* Cs2O3Sn2 (Pnma): strained cells' stresses (r2SCAN+rVV10) longitudinal modulus, as AMSET was given it 31 GPa